Computed values

NaFeS2(110) slab (space group Pna2_1, No. 33); r²SCAN; ionization potential (IP) 5.32 eV
HgCdTe2(11-20) slab (space group P3m1, No. 156); r²SCAN; ionization potential (IP) 5.30 eV
CsGa11Sb12(100) slab (space group C2, No. 5); r2SCAN+rVV10; ionization potential (IP) 1.61 eV
Ni3PdO8 (space group R-3m), (02-21) surface, no spin; r²SCAN; ionization potential (IP) 6.81 eV
Cd3Sb2O8(100) slab (space group C2/m, No. 12); r²SCAN; ionization potential (IP) 6.57 eV
HfAl4C4(10-10) slab (space group P6_3mc, No. 186); r²SCAN; ionization potential (IP) 4.17 eV
HfWRe2N6(001) slab (space group C222_1, No. 20); r²SCAN; ionization potential (IP) 3.22 eV
Ag3PS4 (space group Pmn21), (010) surface; r2SCAN+rVV10; ionization potential (IP) 5.63 eV
SrCdSn2O6(0001) slab (space group R-3, No. 148); r²SCAN; ionization potential (IP) 6.45 eV
K2ZnSiS4(100) slab (space group C2/c, No. 15); r²SCAN; ionization potential (IP) 4.87 eV
monoclinic NaSbS2 (space group C2/c), (010) surface; r²SCAN; ionization potential (IP) 4.72 eV
FePt2SbO8(100) slab (space group Imm2, No. 44); r2SCAN+U; ionization potential (IP) 7.19 eV
MgNiMnF6(110) slab (space group P4_2nm, No. 102); r2SCAN+U; ionization potential (IP) 6.65 eV
BiTeF (space group R-3m), (10-11) surface; r²SCAN; ionization potential (IP) 5.17 eV
AgZn2AlSe4(102) slab (space group I-42m, No. 121); r²SCAN; ionization potential (IP) 5.88 eV
Sr5Ge2N6(11-1) slab (space group C2/m, No. 12); r²SCAN; ionization potential (IP) 2.69 eV